Computed values

r²SCAN run on melt-quenched amorphous InGaZnO4 (quench rate 270 K/ps), O atom (bonded to 2 In and 2 Zn; 2.40 Å from the defect) at interstitial H (charge -1; as H on metal; nearest metals Ga at 1.8 Å, Zn at 1.8 Å, Zn at 2.0 Å, Ga at 2.7 Å and In at 3.5 Å) (remark: such values missed their lab check; a learned potential made the glass; usually not the lowest form at this charge) finished: ¹⁷O quadrupolar coupling constant C_Q = 1.73 MHz, quadrupole asymmetry parameter η = 0.14